## SrPdP₂O₆ (R3)
DD-PBE0 results
calculated E_gap: 3.79 eV

## ScZrTaO₆ (P4₂nm)
GGA-PBEsol results
atomic volume: 12.1 Å^3/atom